Calculated properties

Within DFT (PBEsol), Cr-doped monoclinic ZrO2 (P21/c) with Cr on 6.25% of cation sites and charge-compensating vacancies on 1.56% of O sites (relaxed lattice parameters and positions (zero stress), one Zr30Cr2O63 SQS, no configurational averaging) (remark: not checked against measurements) is found to have a pseudocubic short-axis length of 5.123 Å, a bpc (apc ≤ bpc ≤ cpc) of 5.175 Å and a length of the longest pseudocubic cell edge of 5.306 Å. Within r2SCAN+rVV10, tetragonal (P42/nmc) ZrO2 with Ca on 3.12% of the cation sites and compensating vacancies on 1.56% of the O sites (clamped to the polar phase's (111) plane at +3% biaxial strain, in its own lowest orientation, one quasi-random Zr31CaO63 cell) (remark: not checked against measurements; the tetragonal cell is distorted, and is tetragonal only on average) is found to have a pseudocubic short-axis length of 5.142 Å, a bpc (apc ≤ bpc ≤ cpc) of 5.151 Å and a length of the longest pseudocubic cell edge of 5.266 Å. antipolar orthorhombic (Pbca) Hf0.5Zr0.5O2 with Lu on 6.25% of the cation sites and Ta on 6.25% of the cation sites (stress-free, one quasi-random Hf14Zr14Lu2Ta2O64 cell) was studied in DFT-LDA (remark: not checked against measurements), where its pseudocubic short-axis length equals 4.969 Å, its bpc (apc ≤ bpc ≤ cpc) equals 5.019 Å and its length of the longest pseudocubic cell edge equals 5.192 Å. Within DFT (PBEsol), orthorhombic antipolar Hf0.5Zr0.5O2 (space group No. 61, Pbca) containing chromium on 6.25% of its cation sites and charge-balancing oxygen vacancies on 1.56% of its O sites (relaxed lattice parameters and positions (zero stress), one Hf15Zr15Cr2O63 SQS, no configurational averaging) (remark: not checked against measurements) is found to have a pseudocubic short-axis length of 5.005 Å, a bpc (apc ≤ bpc ≤ cpc) of 5.045 Å and a length of the longest pseudocubic cell edge of 5.205 Å. Within r2SCAN meta-GGA, tetragonal (P42/nmc) HfO2 with Lu on 12.5% of the cation sites and Nb on 12.5% of the cation sites (stress-free, one quasi-random Hf24Lu4Nb4O64 cell) (remark: not checked against measurements) is found to have a pseudocubic short-axis length of 5.079 Å, a bpc (apc ≤ bpc ≤ cpc) of 5.094 Å and a length of the longest pseudocubic cell edge of 5.194 Å. Within DFT (PBEsol), Y/Ta co-substituted Hf0.5Zr0.5O2 (monoclinic, P21/c) with cation fractions of 3.12% and 3.12%, respectively (relaxed lattice parameters and positions (zero stress), one Hf15Zr15YTaO64 SQS, no configurational averaging) (remark: not checked against measurements) is found to have a pseudocubic short-axis length of 5.117 Å, a bpc (apc ≤ bpc ≤ cpc) of 5.197 Å and a length of the longest pseudocubic cell edge of 5.284 Å. Within DFT (PBEsol), t-phase (P42/nmc) ZrO2 with Gd and Ge dopants on 12.5% and 6.25% of the cation sites and compensating vacancies on 3.12% of the O sublattice (relaxed lattice parameters and positions (zero stress), one Zr26Gd4Ge2O62 SQS, no configurational averaging) (remark: not checked against measurements) is found to have a pseudocubic short-axis length of 5.097 Å, a bpc (apc ≤ bpc ≤ cpc) of 5.140 Å and a length of the longest pseudocubic cell edge of 5.151 Å. Within DFT-LDA, tetragonal P42/nmc HfO2 with Si substituting 6.25% of the cations (epitaxially strained to the (001) plane of the polar phase at +1% biaxial strain, in its own lowest-energy orientation, single Hf30Si2O64 SQS) (remark: not checked against measurements; the tetragonal cell is distorted, and is tetragonal only on average) is found to have a pseudocubic short-axis length of 4.967 Å, a bpc (apc ≤ bpc ≤ cpc) of 4.998 Å and a length of the longest pseudocubic cell edge of 5.259 Å. Within DFT-LDA, ZrO2:Al,Ce (P21/c monoclinic), Al on 6.25% and Ce on 3.12% of cation sites, compensating vacancies on 1.56% of O sites (relaxed lattice parameters and positions (zero stress), one Zr29Al2CeO63 SQS, no configurational averaging) (remark: not checked against measurements) is found to have a pseudocubic short-axis length of 5.085 Å, a bpc (apc ≤ bpc ≤ cpc) of 5.152 Å and a length of the longest pseudocubic cell edge of 5.230 Å. Within r2SCAN+rVV10, HfO2 in the tetragonal P42/nmc structure with La replacing 6.25% of the cations, charge-balanced by vacancies on 1.56% of the O sites (epitaxially strained to the (111) plane of the polar phase at 0% biaxial strain, in its own lowest-energy orientation, single Hf30La2O63 SQS) (remark: not checked against measurements; the tetragonal cell is distorted, and is tetragonal only on average) is found to have a pseudocubic short-axis length of 5.112 Å, a bpc (apc ≤ bpc ≤ cpc) of 5.116 Å and a length of the longest pseudocubic cell edge of 5.166 Å. antipolar orthorhombic (Pbca) ZrO2 with Co on 3.12% of the cation sites and compensating vacancies on 1.56% of the O sites (stress-free, one quasi-random Zr31CoO63 cell) was studied in r2SCAN meta-GGA (remark: not checked against measurements), where its pseudocubic short-axis length equals 5.042 Å, its bpc (apc ≤ bpc ≤ cpc) equals 5.107 Å and its length of the longest pseudocubic cell edge equals 5.262 Å. Si:HfO2, tetragonal P42/nmc, 6.25% cation-site substitution with 1.56% O-site vacancies that are not charge-compensated (relaxed lattice parameters and positions (zero stress), one Hf30Si2O63 SQS, no configurational averaging) was studied in DFT (PBEsol) (remark: not checked against measurements; the tetragonal cell is distorted, and is tetragonal only on average), where its pseudocubic short-axis length equals 5.022 Å, its bpc (apc ≤ bpc ≤ cpc) equals 5.038 Å and its length of the longest pseudocubic cell edge equals 5.171 Å. orthorhombic antipolar ZrO2 (space group No. 61, Pbca) containing manganese on 3.12% of its cation sites and charge-balancing oxygen vacancies on 1.56% of its O sites (relaxed lattice parameters and positions (zero stress), one Zr31MnO63 SQS, no configurational averaging) was studied in DFT (PBEsol) (remark: not checked against measurements), where its pseudocubic short-axis length equals 5.020 Å, its bpc (apc ≤ bpc ≤ cpc) equals 5.083 Å and its length of the longest pseudocubic cell edge equals 5.243 Å. Within DFT-LDA, monoclinic (P21/c) Hf0.5Zr0.5O2 with Ca on 3.12% of the cation sites and compensating vacancies on 1.56% of the O sites (clamped to the polar phase's (001) plane at -1% biaxial strain, in its own lowest orientation, one quasi-random Zr16Hf15CaO63 cell) (remark: not checked against measurements) is found to have a pseudocubic short-axis length of 4.951 Å, a bpc (apc ≤ bpc ≤ cpc) of 5.147 Å and a length of the longest pseudocubic cell edge of 5.280 Å. antipolar orthorhombic (Pbca) Hf0.5Zr0.5O2 with Al on 12.5% of the cation sites, Ce on 6.25% of the cation sites and compensating vacancies on 3.12% of the O sites (stress-free, one quasi-random Hf13Zr13Al4Ce2O62 cell) was studied in DFT-LDA (remark: not checked against measurements), where its pseudocubic short-axis length equals 4.971 Å, its bpc (apc ≤ bpc ≤ cpc) equals 5.005 Å and its length of the longest pseudocubic cell edge equals 5.148 Å. (Al, Ta):HfO2, antipolar orthorhombic Pbca, Al/(all cations) = 3.12%, Ta/(all cations) = 3.12% (relaxed lattice parameters and positions (zero stress), one Hf30AlTaO64 SQS, no configurational averaging) was studied in r2SCAN meta-GGA (remark: not checked against measurements), where its pseudocubic short-axis length equals 4.994 Å, its bpc (apc ≤ bpc ≤ cpc) equals 5.051 Å and its length of the longest pseudocubic cell edge equals 5.211 Å. Within HSE06 hybrid DFT, tetragonal (P42/nmc) HfO2 with Ta on 3.12% of the cation sites and N on 1.56% of the anion sites (stress-free, one quasi-random Hf31TaO63N cell) (remark: not checked against measurements; the tetragonal cell is distorted, and is tetragonal only on average) is found to have a pseudocubic short-axis length of 5.070 Å, a bpc (apc ≤ bpc ≤ cpc) of 5.097 Å and a length of the longest pseudocubic cell edge of 5.233 Å. tetragonal HfO2 in P42/nmc with Zr on 25% of cation sites, dopants filling adjacent cation planes in sequence, normal to c of the polar phase (Hf24Zr8O64 supercell, zero stress) was studied in HSE06 hybrid DFT, where its pseudocubic short-axis length equals 5.062 Å, its bpc (apc ≤ bpc ≤ cpc) equals 5.062 Å and its length of the longest pseudocubic cell edge equals 5.190 Å. tetragonal (P42/nmc) ZrO2 with Ga on 6.25% of the cation sites, Sc on 6.25% of the cation sites and compensating vacancies on 3.12% of the O sites (stress-free, one quasi-random Zr28Ga2Sc2O62 cell) was studied in HSE06 hybrid DFT (remark: not checked against measurements), where its pseudocubic short-axis length equals 5.074 Å, its bpc (apc ≤ bpc ≤ cpc) equals 5.086 Å and its length of the longest pseudocubic cell edge equals 5.103 Å. orthorhombic antipolar HfO2 (space group No. 61, Pbca) containing strontium on 3.12% of its cation sites and charge-balancing oxygen vacancies on 1.56% of its O sites (epitaxially strained to the (001) plane of the polar phase at -2% biaxial strain, in its own lowest-energy orientation, single Hf31SrO63 SQS) was studied in DFT (PBEsol) (remark: not checked against measurements), where its pseudocubic short-axis length equals 4.922 Å, its bpc (apc ≤ bpc ≤ cpc) equals 5.135 Å and its length of the longest pseudocubic cell edge equals 5.245 Å. orthorhombic antipolar Hf0.5Zr0.5O2 (space group No. 61, Pbca) containing gadolinium on 6.25% of its cation sites and charge-balancing oxygen vacancies on 1.56% of its O sites (relaxed lattice parameters and positions (zero stress), one Hf15Zr15Gd2O63 SQS, no configurational averaging) was studied in DFT (PBEsol) (remark: not checked against measurements), where its pseudocubic short-axis length equals 5.027 Å, its bpc (apc ≤ bpc ≤ cpc) equals 5.090 Å and its length of the longest pseudocubic cell edge equals 5.250 Å. Y/Si co-doped HfO2 (12.5/6.25 cat.%, antipolar o-phase, Pbca) with 3.12% of its O sites vacant for charge balance (relaxed lattice parameters and positions (zero stress), one Hf26Y4Si2O62 SQS, no configurational averaging) was studied in r2SCAN+rVV10 (remark: not checked against measurements), where its pseudocubic short-axis length equals 5.025 Å, its bpc (apc ≤ bpc ≤ cpc) equals 5.057 Å and its length of the longest pseudocubic cell edge equals 5.257 Å. HfO2 in the tetragonal P42/nmc structure with Gd replacing 6.25% of the cations, charge-balanced by vacancies on 1.56% of the O sites (epitaxially strained to the (001) plane of the polar phase at -1% biaxial strain, in its own lowest-energy orientation, single Hf30Gd2O63 SQS) was studied in r2SCAN+rVV10 (remark: not checked against measurements; the tetragonal cell is distorted, and is tetragonal only on average; the atoms moved further after the cell was relaxed, which leaves some stress), where its pseudocubic short-axis length equals 4.986 Å, its bpc (apc ≤ bpc ≤ cpc) equals 5.100 Å and its length of the longest pseudocubic cell edge equals 5.198 Å. Within DFT-LDA, Hf0.5Zr0.5O2 in the tetragonal P42/nmc structure with Ba replacing 3.12% of the cations, charge-balanced by vacancies on 1.56% of the O sites (epitaxially strained to the (001) plane of the polar phase at +2% biaxial strain, in its own lowest-energy orientation, single Zr16Hf15BaO63 SQS) (remark: not checked against measurements; the tetragonal cell is distorted, and is tetragonal only on average) is found to have a pseudocubic short-axis length of 5.024 Å, a bpc (apc ≤ bpc ≤ cpc) of 5.099 Å and a length of the longest pseudocubic cell edge of 5.321 Å. Within DFT-LDA, orthorhombic antipolar ZrO2 (space group No. 61, Pbca) containing magnesium on 3.12% of its cation sites and charge-balancing oxygen vacancies on 1.56% of its O sites (epitaxially strained to the (001) plane of the polar phase at -2% biaxial strain, in its own lowest-energy orientation, single Zr31MgO63 SQS) (remark: not checked against measurements) is found to have a pseudocubic short-axis length of 4.914 Å, a bpc (apc ≤ bpc ≤ cpc) of 5.099 Å and a length of the longest pseudocubic cell edge of 5.213 Å. Within r2SCAN meta-GGA, polar orthorhombic (Pca21) ZrO2 (clamped to the polar phase's (111) plane at -2% biaxial strain, in its own lowest orientation) (remark: not checked against measurements) is found to have a pseudocubic short-axis length of 5.044 Å, a bpc (apc ≤ bpc ≤ cpc) of 5.059 Å and a length of the longest pseudocubic cell edge of 5.238 Å. ZrO2 in the tetragonal P42/nmc structure with Ca replacing 9.38% of the cations, charge-balanced by vacancies on 4.69% of the O sites (relaxed lattice parameters and positions (zero stress), one Zr29Ca3O61 SQS, no configurational averaging) was studied in DFT (PBEsol) (remark: not checked against measurements), where its pseudocubic short-axis length equals 5.092 Å, its bpc (apc ≤ bpc ≤ cpc) equals 5.113 Å and its length of the longest pseudocubic cell edge equals 5.134 Å. polar orthorhombic (Pca21) Hf0.5Zr0.5O2 (clamped to the polar phase's (001) plane at -1% biaxial strain, in its own lowest orientation, one quasi-random Hf16Zr16O64 cell) was studied in DFT (PBEsol) (remark: not checked against measurements), where its pseudocubic short-axis length equals 4.984 Å, its bpc (apc ≤ bpc ≤ cpc) equals 5.090 Å and its length of the longest pseudocubic cell edge equals 5.190 Å. orthorhombic antipolar ZrO2 (space group No. 61, Pbca) containing barium on 3.12% of its cation sites and charge-balancing oxygen vacancies on 1.56% of its O sites (epitaxially strained to the (001) plane of the polar phase at +3% biaxial strain, in its own lowest-energy orientation, single Zr31BaO63 SQS) was studied in DFT-LDA (remark: not checked against measurements), where its pseudocubic short-axis length equals 4.871 Å, its bpc (apc ≤ bpc ≤ cpc) equals 5.168 Å and its length of the longest pseudocubic cell edge equals 5.389 Å. Within r2SCAN+rVV10, t-phase (P42/nmc) ZrO2 with Gd and Si dopants on 12.5% and 6.25% of the cation sites and compensating vacancies on 3.12% of the O sublattice (relaxed lattice parameters and positions (zero stress), one Zr26Gd4Si2O62 SQS, no configurational averaging) (remark: not checked against measurements; the tetragonal cell is distorted, and is tetragonal only on average) is found to have a pseudocubic short-axis length of 5.102 Å, a bpc (apc ≤ bpc ≤ cpc) of 5.155 Å and a length of the longest pseudocubic cell edge of 5.158 Å. ZrO2 in the tetragonal P42/nmc structure with La replacing 12.5% of the cations, charge-balanced by vacancies on 3.12% of the O sites (epitaxially strained to the (001) plane of the polar phase at +2% biaxial strain, in its own lowest-energy orientation, single Zr28La4O62 SQS) was studied in DFT-LDA (remark: not checked against measurements; the tetragonal cell is distorted, and is tetragonal only on average), where its pseudocubic short-axis length equals 5.048 Å, its bpc (apc ≤ bpc ≤ cpc) equals 5.195 Å and its length of the longest pseudocubic cell edge equals 5.308 Å. tetragonal HfO2 in P42/nmc with Ce on 12.5% of cation sites, dopants filling adjacent cation planes in sequence, normal to c of the polar phase (Hf28Ce4O64 supercell, zero stress) was studied in r2SCAN meta-GGA (remark: the tetragonal cell is distorted, and is tetragonal only on average), where its pseudocubic short-axis length equals 5.135 Å, its bpc (apc ≤ bpc ≤ cpc) equals 5.149 Å and its length of the longest pseudocubic cell edge equals 5.176 Å.